Computed values

Sn8Rh4LaCa3 in Cm was studied in PET-OMat-S (machine-learned potential), where its aggregate shear-wave velocity V_S equals 1.923 km s⁻¹ and its Debye temperature from elastic constants equals 224.8 K. Within SevenNet-0 (machine-learned potential), the (11-20) surface of Cs2Rb2HgBi2 in R-3m (12.7 Å film) is found to have a surface formation energy of 0.13 J m-2. Within LAK, CuMnTe2 in P-4m2 (remark: doubtful: it includes the strain energy of another functional's geometry) is found to have an enthalpy of formation of -0.32 eV atom⁻¹. A Ti_Zr center (site 3 of 3) in Ga6Zr10C in P-31m (5% Ti doping) was studied in r2SCAN, where its unit-cell edge length a equals 8.093 Å, its c equals 5.721 Å, its mean dopant–nearest-neighbour distance equals 2.154 Å and its volume change per atom equals -0.838 %. Within SevenNet-0 (machine-learned potential), a neutral N_i center in In2AgSc3 in P4/mmm (24-atom supercell, elemental reference states) is found to have a defect formation enthalpy ΔH_f of -2.14 eV. A neutral N vacancy (site 2 of 5) in In5GaN5Sb in P3m1 (36-atom cell, from the pure elements) was studied in PBEsol, where its defect formation enthalpy ΔH_f equals 1.49 eV. Within PBEsol, a Fe_Ni center in NiCo2B in C2 (sublattice concentration 1/8) is found to have a unit-cell edge length a of 11.81 Å, a b-axis length of 4.107 Å, a c of 8.379 Å, a mean dopant-site bond length (CN = 13) of 2.395 Å and a volume change per atom of 0.223 %. Ni2Pd2Pt4FeMn11 in I4mm was studied in PET-OMat-S (machine-learned potential) (remark: doubtful: it relaxed to a cell whose proportions differ from the given one's by over 8%), where its cell volume per atom equals 13.9 A^3/atom.